DFT results

K2TaBiO6 (Fm-3m)
functional: PBE
wavenumber of the lowest-lying optical phonon at the Brillouin zone centre (negative if imaginary): 69.01 cm^-1